Calculated properties

KHf2Au3Ga3 (space group P-6m2) by r²SCAN => net magnetic moment 0.0 μB/atom
Ni43Au14Al2 (space group P-3) by r²SCAN (remark: the magnetic order is undecided) => largest atomic moment 0.86 μB, magnetisation 0.49 T
NiWO4 (010) surface (space group P2/c) by r2SCAN+U => ionization energy 7.0 eV
Cs2Cu3Au3S4 (space group P-1) by r2SCAN+rVV10 => shear modulus 9 GPa, Young's modulus 24 GPa
Ba4Zr2Nb10O17F2 (space group I4/mmm) by r²SCAN => formation energy -2.8 eV/atom
CuMgZnTe3 (space group P-1) by r2SCAN+rVV10 => shear modulus 14 GPa, Young's modulus 36 GPa
Li6MgTe4 (space group Fd-3m) by r2SCAN+rVV10 => electrons' distance to the next band at their edge 0.00 eV, holes' least distance to the next band, among the states near their edge 0.00 eV, hole mass in the lightest direction 0.92 mₑ, hole mass in the heaviest direction 0.92 mₑ, distance from the holes' edge to the other spin's 0.00 eV, holes' distance to the next band at their edge 0.00 eV
NbVN3 (132) surface (space group Cmcm) by r²SCAN => work function 4.5 eV
La4Zn2O (space group I4/mmm) by r2SCAN+rVV10 => net magnetic moment 0.0 μB/atom
Er3Zn4Si4 (space group C2/m) by r²SCAN => volume 19 Å³/atom
MgHfSe3 (space group Fddd) by r2SCAN+rVV10 => density 6.15 g/cm³, energy above competing phases 42 meV/atom, cohesive energy 4.80 eV/atom
TiFeCo2 (space group P4/mmm), interstitial H by r²SCAN => binding energy of one added H atom 0.03 eV, volume that one added H atom takes up 2.3 Å³, change of the cell's net moment with one H atom added 0.84 μB, net moment lost on adding one H atom -0.84 μB
Ti3Mo2Tc2 (space group I4/mmm) by r²SCAN => net magnetic moment 0.0 μB/atom
BaSn2Bi (01-18) surface (space group R-3m) by r2SCAN+rVV10 => surface energy 0.6 J/m2
Cs11La13N2Se3S20 (space group Pm) by r²SCAN => density 4.47 g/cm³, energy above competing phases 29 meV/atom, cohesive energy 4.85 eV/atom
MgNiAl6Nb2V6O32 (space group R3) by r2SCAN+rVV10 => density 3.60 g/cm³, energy above competing phases 162 meV/atom, cohesive energy 6.04 eV/atom